Simulation summary

Li3AlP2 (Ibam) / derived from G0W0 with the Wannier-Mott model (from r2SCAN) / calculated mismatch between the optical gap and 3.9 eV 1.05 eV
Rb2TiO3 (Cmcm) / derived from G0W0 with the Bethe-Salpeter equation (from r2SCAN) / calculated mismatch between the optical gap and 3.9 eV 0.60 eV